DFT results

Ru(acac)3* -> Ru(CH<sub>3</sub>C(O)CHC(CH<sub>2</sub>)O)(acac)2* + H* on Ru(0001), CO precoverage 5.7 per nm², 1.59 nm² cell, acac: acetylacetonate
functional: harmonic transition-state theory on RPBE//rev-vdW-DF2
remark: may be too fast, as any rise to the separated fragments isn't counted; the reactant is unbound in this method, so this means little
log10(k<sub>f</sub>/s⁻¹) at 200 °C: 9.9
log10(k<sub>f</sub>/s⁻¹) at 300 °C: 10.5
log10(k<sub>f</sub>/s⁻¹) at 400 °C: 10.9